DFT results

Compound & Case & Functional & Integrated spin density summed over all B sites [electrons] & Integrated spin density summed over all H sites [electrons] & Integrated spin density summed over all N sites [electrons] \\
\hline
h-BN & N$_{B}$-H$_{i}$ complex, experimental lattice parameters, q = 0, S = 1/2, approximately Cs symmetry & PBEsol on HSE06 geometries & 0.18 & 0.01 & 0.80 \\